Calculated properties

Task: estimate the HSE06 on r²SCAN geometries result for InP:Si (F-43m, [Si] = 1.2×10²¹ cm⁻³, 6.25% of the P sublattice) (neutral dopants in a periodic supercell, lattice constants fixed at the undoped r2SCAN+rVV10 values, without SOC) (remark: not checked against measurements).
Answer: depth of the Fermi level below the VBM 0.238 eV and CBM position above E_F 1.535 eV

Q: What does LAK on r²SCAN geometries give for Ge-substituted GaAs (F-43m, 3.12% Ge occupancy on the As site, 6.9×10²⁰ cm⁻³) (non-SOC calculation, ordered array of neutral impurities, host at its undoped r2SCAN lattice constants) (remark: not checked against measurements)?
A: The Fermi level penetration into the valence band (rigid bands of the pure host, same hole density) is 0.222 eV and the density of states at the Fermi energy for a rigid-band model of the pristine host with equal hole density is 4.9e+21 per eV per cm³.

Q: What does TASK on r²SCAN geometries give for Si (Fd-3m) doped with 0.463 at.% substitutional In (2.3×10²⁰ cm⁻³) (non-SOC calculation, ordered array of neutral impurities, host at its undoped r2SCAN lattice constants) (remark: not checked against measurements)?
A: The Fermi level penetration into the valence band (rigid bands of the pure host, same hole density) is 0.133 eV and the density of states at the Fermi energy for a rigid-band model of the pristine host with equal hole density is 2.7e+21 per eV per cm³.

Q: What does LAK on r²SCAN geometries give for InAs:Si (F-43m, [Si] = 1.1×10²¹ cm⁻³, 6.25% of the As sublattice) (neutral dopants in a periodic supercell, lattice constants fixed at the undoped r2SCAN+rVV10 values, without SOC) (remark: not checked against measurements)?
A: The hole Fermi energy (E_v − E_F) with the acceptors replaced by host atoms and their holes compensated by jellium is 0.271 eV.

Task: estimate the TASK on r²SCAN geometries result for C-substituted GaAs (F-43m, 3.7% C occupancy on the As site, 8.1×10²⁰ cm⁻³) (non-SOC calculation, ordered array of neutral impurities, host at its undoped r2SCAN lattice constants) (remark: not checked against measurements).
Answer: hole Fermi energy (E_v − E_F) with the acceptors replaced by host atoms and their holes compensated by jellium 0.263 eV

Q: What does TASK on r²SCAN geometries give for Ge (Fd-3m) doped with 1.56 at.% substitutional Ga (6.8×10²⁰ cm⁻³) (regularly spaced neutral dopants, constrained to the pristine r2SCAN cell, no SO coupling, CBM assigned to the L point) (remark: not checked against measurements)?
A: The depth of the Fermi level below the VBM is 0.355 eV and the CBM position above E_F is 1.113 eV.

Q: What does TASK on r²SCAN+rVV10 geometries give for 2H-stacked WSe2 (P63/mmc) in which arsenic substitutes for 1.56% of the selenium atoms (impurity density 5.0×10²⁰ cm⁻³) (ordered uncharged dopants in a bulk layered crystal, r2SCAN+rVV10-optimized lattice of the undoped material, spin-orbit effects ignored) (remark: not checked against measurements; the sampled k-points may miss some valleys)?
A: The hole Fermi energy (E_v − E_F) with the acceptors replaced by host atoms and their holes compensated by jellium is 0.265 eV.

Task: estimate the TASK on r²SCAN geometries result for the P-4m2 phase of Si3Ge in which indium substitutes for 4.17% of the silicon atoms (1.5×10²¹ dopants per cm³) (ordered alloy, periodic array of neutral dopants, site beside 2 Si and 2 Ge, at the undoped r2SCAN lattice, site symmetry mm2, no spin-orbit coupling) (remark: not checked against measurements; another form is close in energy, and other methods may prefer it).
Answer: Fermi level penetration into the valence band (rigid bands of the pure host, same hole density) 0.479 eV and density of states at the Fermi energy for a rigid-band model of the pristine host with equal hole density 5.3e+21 per eV per cm³